First-principles data

- orthorhombic Rb2Pd3S4 (space group Fmmm, no. 69), conduction electrons: HSE06 + spin-orbit coupling Seebeck coefficient at 900 K and a carrier concentration of 1e+18 cm⁻³ -743 μV/K, Seebeck coefficient at 900 K and a carrier concentration of 1e+19 cm⁻³ -544 μV/K, Seebeck coefficient at 900 K and a carrier concentration of 1e+20 cm⁻³ -347 μV/K, Seebeck coefficient at 900 K and a carrier concentration of 1e+21 cm⁻³ -150 μV/K
- rhombohedral Gd3YO6 (space group R-3, no. 148), at T = 600 K: DFT-r2SCAN cubic anharmonicity of the forces at classical thermal amplitudes as a percentage of the harmonic term 20, 100 × τ_4ph⁻¹/τ_total⁻¹ for heat-carrying modes 6, coherences' conductivity κC as a percentage of total lattice thermal conductivity 11
- sodalite-type Sr4Al6O12(SO4) (space group I-43m, no. 217): DFT-r2SCAN (remark: signs depend on the cell's orientation) second-order NLO tensor element d14 -0.45 pm/V
- CuGaOS (space group P21/c), holes: r2SCAN + spin-orbit coupling (remark: The undoped crystal's own electrons and holes change the coefficient by 10 μV/K or more up to 10¹⁹ per cm³ at 600 K and up to 10²⁰ at 900 K, and the second set's often at heavier doping and lower temperature too. Those values, of which some even have their sign reversed, hang on the gap, and on giving electrons and holes the same relaxation time. r2SCAN usually makes a gap too narrow. HSE06 gives these bands a gap of 1.33 eV) Seebeck coefficient at 900 K and a carrier concentration of 1e+18 cm⁻³ -168 μV/K, Seebeck coefficient at 900 K and a carrier concentration of 1e+19 cm⁻³ -55 μV/K, Seebeck coefficient at 900 K and a carrier concentration of 1e+20 cm⁻³ 360 μV/K, Seebeck coefficient at 900 K and a carrier concentration of 1e+21 cm⁻³ 200 μV/K
- GaGeTe (space group R-3m), at 300 K: r2SCAN+rVV10 a-axis lattice thermal conductivity 20 W/(m K), κL,b 20 W/(m K), lattice thermal conductivity along the c axis 2.0 W/(m K)
- CoP2 (space group P21/c), holes: HSE06 + spin-orbit coupling peak thermoelectric power factor per relaxation time at 300 K 19 ×10¹⁰ W/(m K² s), peak thermoelectric power factor per relaxation time at 600 K 57 ×10¹⁰ W/(m K² s), peak thermoelectric power factor per relaxation time at 900 K 91 ×10¹⁰ W/(m K² s)
- orthorhombic Y2HfO5 (space group Pnma, no. 62): DFT-r2SCAN optical permittivity ε_opt 4.00, ε_ion 17.0, index of refraction (n) 2.00, linear birefringence 0.038, normal-incidence reflectivity from ε∞ 0.111, high-frequency polarizability α∞ 13.1 Å³ per formula unit
- monoclinic AgAlP2S6 (space group C2, no. 5): r2SCAN and r2SCAN+rVV10 max. polar LO freq. 584 cm^-1
- PtS2 (space group R-3m): r2SCAN + spin-orbit coupling (remark: The undoped crystal's own electrons and holes change the coefficient by 10 μV/K or more up to 10¹⁸ per cm³ at 900 K, and the second set's often at heavier doping and lower temperature too. Those values hang on the gap, and on giving electrons and holes the same relaxation time. r2SCAN usually makes a gap too narrow. HSE06 gives these bands a gap of 1.77 eV) intrinsic σ/τ at 600 K 0.00030 ×10¹⁸ per Ω m s, intrinsic σ/τ at 900 K 0.026 ×10¹⁸ per Ω m s
- tetragonal Cu8Si (space group I4/mmm, no. 139): DFT-r2SCAN high-energy cut-off of the phonon spectrum 37 meV
- monoclinic Lu2O3: DFT-r2SCAN high-frequency edge of the phonon DOS 650 cm^-1, highest LO phonon frequency at Γ 643 cm^-1, average phonon frequency 308 cm^-1, θD (from mean phonon frequency) 590 K, widest gap in the phonon density of states 0 cm^-1, energy of zero-point lattice vibrations 57.2 meV/atom [experimental value: Lu2O3 (Mn2O3 type, Ia-3): Debye temperature = 376.1 K (polycrystal, 293 K, from elastic constants, 96% dense)]
- NH4In(C2O4)2·2H2O (space group P6222): r2SCAN+rVV10 phonon free energy at 50 K 180 meV/atom, phonon free energy at 100 K 178 meV/atom, phonon free energy at 200 K 171 meV/atom, phonon free energy at 298 K 158 meV/atom, phonon free energy at 600 K 96 meV/atom, phonon free energy at 1000 K -29 meV/atom
- monoclinic Fe2TiO5 (space group C2/c, no. 15): r2SCAN+U mean onsite force constant of the iron atoms 251 N/m, mean onsite force constant of the titanium atoms 281 N/m, mean onsite force constant of the oxygen atoms 203 N/m
- cubic YB12 (space group Fm-3m, no. 225): DFT-r2SCAN dω/dP of the highest-frequency phonon 5.8 cm-1/GPa, Grüneisen constant of the highest-frequency vibration 1.21, minimum mode Grüneisen parameter for frequencies at or above 50 cm-1 -0.62, elastic bulk modulus 223 GPa
- monoclinic MgMnSi2O6 (space group C2/c, no. 15): r2SCAN+U minimum Si–O interatomic distance 1.59 Å, minimum Mg–O interatomic distance 2.00 Å, minimum Mn–O interatomic distance 2.10 Å
- tetragonal Li6MoN4 (space group P42/nmc, no. 137), at T = 600 K: DFT-r2SCAN lattice thermal conductivity (kL) 4.8 W/(m K), lattice thermal conductivity κ_pure of isotopically pure material 4.9 W/(m K), κ_lat (grain size 100 nm) 3.9 W/(m K), phonon thermal diffusivity Dph 1.3 mm²/s, constant-volume heat capacity 3.83 MJ/(m³ K), anharmonic phonon line width in % of frequency (heat-capacity-weighted average) 3.8
- Mg3SeS2 (space group Cc), electrons: r2SCAN + spin-orbit coupling Seebeck coefficient at 300 K and a carrier concentration of 1e+18 cm⁻³ -319 μV/K, Seebeck coefficient at 300 K and a carrier concentration of 1e+19 cm⁻³ -140 μV/K, Seebeck coefficient at 300 K and a carrier concentration of 1e+20 cm⁻³ -48 μV/K
- Dion–Jacobson RbPrNb2O7 (space group Imma, no. 74): DFT-r2SCAN (remark: has imaginary modes; without LO-TO splitting) highest phonon wavenumber at q = 0 (without LO–TO splitting) 938 cm^-1
- trigonal BaMgO2 (space group P3121, no. 152): DFT-r2SCAN high-frequency edge of the phonon DOS 669 cm^-1, highest LO phonon frequency at Γ 669 cm^-1, average phonon frequency 295 cm^-1, θD (from mean phonon frequency) 566 K, widest gap in the phonon density of states 81 cm^-1, energy of zero-point lattice vibrations 54.9 meV/atom
- defect chalcopyrite ZnGa2Te4 (space group I-4): r2SCAN+rVV10 phonon free energy at 50 K 23 meV/atom, phonon free energy at 100 K 16 meV/atom, phonon free energy at 200 K -10 meV/atom, phonon free energy at 298 K -47 meV/atom, phonon free energy at 600 K -205 meV/atom, phonon free energy at 1000 K -475 meV/atom
- cubic K3SbS3 (space group P213, no. 198), at T = 300 K: r2SCAN+rVV10 phonon frequency at 50% of cumulative κ_lat (grain size 100 nm) 29 cm^-1, phonon frequency at 90% of cumulative κ_lat (grain size 100 nm) 96 cm^-1
- orthorhombic HfAsS (space group Immm, no. 71): PBEsol + spin-orbit coupling ρ (I ∥ a) at 300 K 35 micro-ohm cm, ρ (I ∥ b) at 300 K 220 micro-ohm cm, resistivity parallel to c at 300 K 250 micro-ohm cm
- tetragonal Ca4Se3S (space group P4/mmm, no. 123), free holes: r2SCAN + spin-orbit coupling peak thermoelectric power factor per relaxation time at 300 K 5.6 ×10¹⁰ W/(m K² s), peak thermoelectric power factor per relaxation time at 600 K 14 ×10¹⁰ W/(m K² s), peak thermoelectric power factor per relaxation time at 900 K 23 ×10¹⁰ W/(m K² s)
- α-Zn3V2O8, conduction electrons: HSE06 + spin-orbit coupling Seebeck coefficient at 900 K and a carrier concentration of 1e+18 cm⁻³ -837 μV/K, Seebeck coefficient at 900 K and a carrier concentration of 1e+19 cm⁻³ -638 μV/K, Seebeck coefficient at 900 K and a carrier concentration of 1e+20 cm⁻³ -440 μV/K, Seebeck coefficient at 900 K and a carrier concentration of 1e+21 cm⁻³ -243 μV/K
- tetragonal Ag2MgSnS4 (space group I-4, no. 82): DFT-r2SCAN electron–LO-phonon coupling constant αe 0.477, Eb (electron polaron) 17 meV, electron effective mass including polaronic renormalisation 0.23 m₀, hole Fröhlich coupling constant 0.997, hole polaron stabilization energy 35 meV, averaged LO-phonon energy ELO 35 meV
- rutile-type ZnF2: DFT-r2SCAN high-frequency edge of the phonon DOS 523 cm^-1, average phonon frequency 256 cm^-1, θD (from mean phonon frequency) 491 K, widest gap in the phonon density of states 0 cm^-1, energy of zero-point lattice vibrations 47.6 meV/atom, mass-specific isochoric heat capacity at 298 K 0.626 J g⁻¹ K⁻¹ [experimental value: Debye temperature = 416.7 K (rutile, 296 K, from elastic constants, from Hill average sound velocities at room temperature, ultrasonic pulse)]
- Li3AmSb2 (space group P-3m1): DFT-r2SCAN phonon free energy at 50 K 34 meV/atom, phonon free energy at 100 K 30 meV/atom, phonon free energy at 200 K 10 meV/atom, phonon free energy at 298 K -21 meV/atom, phonon free energy at 600 K -156 meV/atom, phonon free energy at 1000 K -393 meV/atom
- monoclinic LuBiO4 (space group P2/c, no. 13), free holes: r2SCAN + spin-orbit coupling (remark: The undoped crystal's own electrons and holes change the coefficient by 10 μV/K or more up to 10¹⁹ per cm³ at 900 K, and the second set's often at heavier doping and lower temperature too. Those values, of which some even have their sign reversed, hang on the gap, and on giving electrons and holes the same relaxation time. r2SCAN usually makes a gap too narrow. HSE06 gives these bands a gap of 2.06 eV) Seebeck coefficient at 300 K and a carrier concentration of 1e+18 cm⁻³ 705 μV/K, Seebeck coefficient at 300 K and a carrier concentration of 1e+19 cm⁻³ 507 μV/K, Seebeck coefficient at 300 K and a carrier concentration of 1e+20 cm⁻³ 312 μV/K, Seebeck coefficient at 300 K and a carrier concentration of 1e+21 cm⁻³ 136 μV/K
- cubic AgGaCr4S8 (space group F-43m, no. 216): DFT-r2SCAN high-frequency edge of the phonon DOS 402 cm^-1, average phonon frequency 244 cm^-1, θD (from mean phonon frequency) 468 K, widest gap in the phonon density of states 0 cm^-1, energy of zero-point lattice vibrations 45.3 meV/atom, mass-specific isochoric heat capacity at 298 K 0.479 J g⁻¹ K⁻¹
- Mg2ZnS3 (space group Cc): DFT-r2SCAN (remark: signs depend on the cell's orientation) second-order NLO tensor element d33 -4.07 pm/V, second-order NLO tensor element d12 -2.64 pm/V, second-order NLO tensor element d11 2.54 pm/V, second-order NLO tensor element d32 1.95 pm/V, second-order NLO tensor element d31 1.66 pm/V, second-order NLO tensor element d13 -0.02 pm/V
- rhombohedral CuAlP2Se6 (space group R3, no. 146), at T = 600 K: r2SCAN+rVV10 a-axis lattice thermal conductivity 1.2 W/(m K), κL,b 1.2 W/(m K), lattice thermal conductivity along the c axis 0.36 W/(m K)
- BaLa2O4 (space group Pnma), at 300 K: DFT-r2SCAN lattice thermal conductivity (kL) 1.9 W/(m K), lattice thermal conductivity κ_pure of isotopically pure material 1.9 W/(m K), κ_lat (grain size 100 nm) 1.6 W/(m K), phonon thermal diffusivity Dph 0.90 mm²/s, constant-volume heat capacity 2.06 MJ/(m³ K), anharmonic phonon line width in % of frequency (heat-capacity-weighted average) 5.3